First-principles data

Q: What does LAK on r²SCAN geometries give for an In atom (neighbours O at 2.10, 2.17, 2.19, 2.25, 2.31 and 2.32 Å; nearest metal Ga at 3.24 Å; 5.18 Å from the defect) at an O vacancy holding one H (charge 0; as H on metal; the missing O was bonded to 1 In, 1 Ga and 1 Zn; nearest metals Ga at 1.7 Å, Zn at 1.9 Å, In at 2.5 Å, In at 3.7 Å and In at 3.9 Å) in amorphous In-Ga-Zn-O (In:Ga:Zn = 2:1:1) (remark: a learned potential made the glass; it may ionize in a larger cell; this form is never the stable one in HSE06)?
A: The integrated s spin density within the atom's PAW sphere is 0.006 electrons, the p-electron spin moment of the atom within its PAW sphere is 0.003 electrons and the d-orbital spin population in the atom's PAW sphere is 0.001 electrons.

Task: estimate the r2SCAN result for a Zn atom (neighbours O at 1.94, 1.96, 2.03 and 2.08 Å; nearest metal Zn at 2.90 Å; 4.67 Å from the defect) at an O vacancy holding one H (charge 0; as H on metal; the missing O was bonded to 3 In and 1 Zn; nearest metals Zn at 2.3 Å, In at 2.3 Å, In at 2.3 Å, In at 2.6 Å and In at 3.0 Å) in amorphous In-Ga-Zn-O (In:Ga:Zn = 1:3:6) (remark: a learned potential made the glass; it may ionize in a larger cell; this form is never the stable one in HSE06).
Answer: integrated s spin density within the atom's PAW sphere 0.010 electrons, p-electron spin moment of the atom within its PAW sphere 0.004 electrons and d-orbital spin population in the atom's PAW sphere 0.001 electrons

Task: estimate the r2SCAN result for a Ga atom (neighbours O at 1.80, 1.89 and 1.89 Å; nearest metal In at 2.85 Å; 2.37 Å from the defect) with the most spin in its sphere at an O vacancy holding one H (charge 0; as H on metal; the missing O was bonded to 2 In, 1 Ga and 1 Zn; nearest metals In at 2.0 Å, Zn at 2.2 Å, Ga at 2.4 Å, In at 2.9 Å and Ga at 3.5 Å) in amorphous In-Ga-Zn-O (In:Ga:Zn = 2:3:1) (remark: a learned potential made the glass; it may ionize in a larger cell; this form is never the stable one in HSE06).
Answer: integrated s spin density within the atom's PAW sphere 0.081 electrons, p-electron spin moment of the atom within its PAW sphere 0.099 electrons and d-orbital spin population in the atom's PAW sphere 0.015 electrons

Task: estimate the HSE06 on r²SCAN geometries result for an H atom (neighbours Ga at 1.71 Å (which has 4 O), Zn at 1.74 Å (3 O); nearest O at 2.61 and 2.64 Å) at an O vacancy holding one H (charge 0; as H on metal; the missing O was bonded to 2 Ga and 1 Zn; nearest metals Ga at 1.8 Å, Zn at 2.0 Å, Ga at 2.2 Å, Ga at 2.6 Å and Ga at 2.8 Å) in a-Ga-Zn-O (cation ratio Ga:Zn = 5:1) (remark: a learned potential made the glass; it may ionize in a larger cell; this form is never the stable one in HSE06).
Answer: integrated s spin density within the atom's PAW sphere 0.026 electrons

Task: estimate the r2SCAN result for a Ga atom (neighbours O at 1.86, 1.87, 1.88 and 1.89 Å; nearest metal Ga at 2.98 Å; 3.97 Å from the defect) at an O vacancy with one H 3.0 Å away (charge 0; as H on metal; the missing O was bonded to 2 In, 1 Ga and 1 Zn; the metals nearest to the vacant site are In at 2.0 Å, In at 2.1 Å, In at 2.5 Å, Zn at 2.6 Å and Ga at 3.2 Å) in amorphous In-Ga-Zn-O (In:Ga:Zn = 3:1:1) (remark: a learned potential made the glass; this form is never the stable one in HSE06).
Answer: integrated s spin density within the atom's PAW sphere 0.003 electrons, p-electron spin moment of the atom within its PAW sphere 0.004 electrons and d-orbital spin population in the atom's PAW sphere 0.002 electrons

Task: estimate the r2SCAN result for an In atom (neighbours O at 2.05, 2.13, 2.18, 2.25, 2.25 and 2.31 Å; nearest metal In at 2.94 Å; 6.07 Å from the defect) at an O vacancy holding one H (charge 0; as H on metal; the missing O was bonded to 2 In and 2 Ga; nearest metals In at 1.8 Å, Ga at 2.1 Å, In at 2.5 Å, Ga at 2.9 Å and In at 3.0 Å) in a-In-Ga-O (cation ratio In:Ga = 2:1) (remark: a learned potential made the glass; it may ionize in a larger cell; this form is never the stable one in HSE06).
Answer: integrated s spin density within the atom's PAW sphere 0.003 electrons, p-electron spin moment of the atom within its PAW sphere 0.001 electrons and d-orbital spin population in the atom's PAW sphere 0.000 electrons

Task: estimate the r2SCAN result for an O atom (neighbours Zn at 1.97 Å (which has 3 O), Zn at 1.97 Å (4 O), In at 2.21 Å (6 O), Zn at 2.23 Å (5 O); 3.24 Å from the defect) at an O vacancy with one H 2.1 Å away (charge 0; as H on metal; the missing O was bonded to 4 Zn; the metals nearest to the vacant site are Zn at 1.9 Å, Zn at 2.0 Å, Zn at 2.1 Å, Zn at 2.4 Å and Zn at 2.7 Å) in a-In-Zn-O (cation ratio In:Zn = 1:5) (remark: a learned potential made the glass; it may ionize in a larger cell; this form is never the stable one in HSE06).
Answer: integrated s spin density within the atom's PAW sphere 0.004 electrons and p-electron spin moment of the atom within its PAW sphere 0.029 electrons

Task: estimate the HSE06 on r²SCAN geometries result for an O atom (neighbours Zn at 1.96 Å (which has 4 O), In at 2.11 Å (5 O), In at 2.20 Å (4 O), In at 2.27 Å (6 O); 2.42 Å from the defect) at an O vacancy with one H 2.6 Å away (charge 0; as H on metal; the missing O was bonded to 3 In; the metals nearest to the vacant site are In at 2.0 Å, In at 2.1 Å, In at 2.3 Å, Zn at 3.3 Å and Zn at 3.3 Å) in a-In-Zn-O (cation ratio In:Zn = 5:1) (remark: a learned potential made the glass; it may ionize in a larger cell; this form is never the stable one in HSE06).
Answer: integrated s spin density within the atom's PAW sphere 0.012 electrons and p-electron spin moment of the atom within its PAW sphere 0.067 electrons